rhombohedral ordered Sc2ZnIn0.5Ga0.5 (space group No. 166) by r²SCAN → shear modulus 45.8 GPa, modulus of elasticity in tension 116 GPa, lateral contraction ratio ν 0.26, density 5.29 g/cm3, B 81.4 GPa, universal elastic anisotropy index 2.2
hexagonal CsGdTeS (space group No. 187) by HSE06 → calculated energy band gap 1.92 eV